4H-SiC (P63mc), Cl on C's site next to Sc on Si's site, 4H polytype, charge +1, spin 1/2, on the quasi-cubic site of C and the quasi-cubic site of Si, about Cs symmetry, nucleus: C with 4 Si at 1.87 to 1.89 Å, 3.1 Å from the atom with the most spin | DFT-HSE06 | smallest-magnitude principal value of the ¹³C hyperfine tensor: 27.9 MHz | principal ¹³C hyperfine coupling constant of intermediate magnitude: 28.3 MHz | A(¹³C) principal value (largest in magnitude): 32.6 MHz | part of the ¹³C hyperfine constant a_iso due to core-electron spin polarization: -0.22 MHz
beta-Ga₂O₃ (C2/m), carbon-on-oxygen substitution paired with a zinc-on-gallium substitution (C_O–Zn_Ga), charge 0, spin 1/2, on the Ga site with 4 O at a mean 1.84 Å and the O site with 3 Ga at a mean 1.87 Å, about C1 symmetry, nucleus: C with 1 O at 1.46 Å, 2 Ga at 1.99 to 2.00 Å and 1 Zn at 2.15 Å, part of the defect and with the most spin | DFT-HSE06 | smallest-magnitude principal value of the ¹³C hyperfine tensor: 11.0 MHz | principal ¹³C hyperfine coupling constant of intermediate magnitude: 16.2 MHz | A(¹³C) principal value (largest in magnitude): 210 MHz | part of the ¹³C hyperfine constant a_iso due to core-electron spin polarization: -75.3 MHz
C (Fd-3m), nitrogen at a substitutional site paired with a single vacancy (N_C–V_C), charge 0, spin 1/2, about Cs symmetry, nucleus: C with 4 C at 1.54 to 1.56 Å, 2.43 Å from the atom with the most spin, mean of 2 alike | DFT-HSE06 (remark: may be spin-contaminated) | smallest-magnitude principal value of the ¹³C hyperfine tensor: 27.0 MHz | principal ¹³C hyperfine coupling constant of intermediate magnitude: 27.2 MHz | A(¹³C) principal value (largest in magnitude): 41.3 MHz | part of the ¹³C hyperfine constant a_iso due to core-electron spin polarization: -4.41 MHz
diamond-cubic Ge (Fd-3m), C on Ge's site next to a vacancy of Ge, at the measured lattice, charge -2, spin 1, about Cs symmetry, nucleus: C with 3 Ge at 1.99 to 2.00 Å, part of the defect and with the most spin | DFT-HSE06 | smallest-magnitude principal value of the ¹³C hyperfine tensor: 22.6 MHz | principal ¹³C hyperfine coupling constant of intermediate magnitude: 23.1 MHz | A(¹³C) principal value (largest in magnitude): 102 MHz | part of the ¹³C hyperfine constant a_iso due to core-electron spin polarization: -32.5 MHz
α-Al₂O₃, carbon-on-aluminum substitution paired with a germanium-on-aluminum substitution (C_Al–Ge_Al), charge +1, spin 1/2, about C3 symmetry, nucleus: C with 3 O at 1.39 Å, part of the defect and with the most spin | DFT-HSE06 | smallest-magnitude principal value of the ¹³C hyperfine tensor: 301 MHz | principal ¹³C hyperfine coupling constant of intermediate magnitude: 301 MHz | A(¹³C) principal value (largest in magnitude): 541 MHz | part of the ¹³C hyperfine constant a_iso due to core-electron spin polarization: -87.9 MHz
h-BN (P63/mmc), C on B's site next to a vacancy of B, at the measured lattice, charge 0, spin 1, about Cs symmetry, nucleus: C with 3 N at 1.30 to 1.40 Å, part of the defect, 3.97 Å from the atom with the most spin | DFT-HSE06 (remark: not fully relaxed) | smallest-magnitude principal value of the ¹³C hyperfine tensor: -0.89 MHz | principal ¹³C hyperfine coupling constant of intermediate magnitude: 1.73 MHz | A(¹³C) principal value (largest in magnitude): -3.42 MHz | part of the ¹³C hyperfine constant a_iso due to core-electron spin polarization: 0.93 MHz
polar orthorhombic HfO₂ (Pca2₁), carbon-on-oxygen substitution paired with a zirconium-on-hafnium substitution (C_O–Zr_Hf), charge +1, spin 1/2, on the O site with 4 Hf at a mean 2.18 Å, about C1 symmetry, nucleus: C with 1 O at 1.43 Å, 3 Hf at 2.22 to 2.52 Å and 1 Zr at 2.25 Å, part of the defect and with the most spin | DFT-HSE06 (remark: the electron may be partly the host's own) | smallest-magnitude principal value of the ¹³C hyperfine tensor: -5.35 MHz | principal ¹³C hyperfine coupling constant of intermediate magnitude: -10.2 MHz | A(¹³C) principal value (largest in magnitude): 181 MHz | part of the ¹³C hyperfine constant a_iso due to core-electron spin polarization: -72.5 MHz